DFT results

| Compound | Symmetry | Method | Mean atomic volume [Å³ per atom] |
|---|---|---|---|
| NiIn18Mo2O36 | P1 | r2SCANh | 12.1 |
| Heusler GaNbRu2 | - | r2SCAN meta-GGA | 14.6 |